Compound & Space group & Case & Functional & Remark & Result \\
\hline
one N atom replacing one O atom in amorphous Ga-Zn oxide (Ga:Zn atomic ratio 1:5) & - & O site, original bond lengths 1.82 Å (Ga) and 1.96, 2.02, 2.38 Å (Zn) & DD-PBE0 & a learned potential made the glass; not checked against measurements, and a related check on crystals missed; a single hole may be bound too weakly; one site in one model & correlation energy U 0.37 eV \\
gas-phase oxidative addition of Si$_2$H$_6$ to Pt(CH$_3$)$_2$ to form Pt(SiH$_3$)$_2$(CH$_3$)$_2$ & - & - & PW6B95-D3(BJ)//ωB97X-D3(BJ) & the same calculation in ωB97M-V missed its lab check on transition metals' reaction enthalpies; a species has a lower, rearranged form & enthalpy change from reactants to products at 298 K -154.6 kJ/mol \\
the reaction CHCHCHCHC* → CCHCHCHC* + H* on Ru(10-11) & - & - & r2SCAN+rVV10//rev-vdW-DF2 & not checked against measurements & energy change of the surface reaction, each species adsorbed on its own -0.36 eV \\
Si$_2$ON$_2$ & Cmc2$_1$ & Ce at the Si position & DD-RSH-CAM & the carriers may be the host's own; a charge may not be stable; not checked against measurements & upper limit of the stable charge-state range 4 e \\